DFT results

Calculations on the (001) intermetallic MnIr₂Ni₆ surface (P1̄) (21.6 Å thick film) with r²SCAN+rVV10 (remark: not the ground state; doubtful: it includes the strain energy of another functional's geometry) yield a γ_surf of 2.83 J/m^2.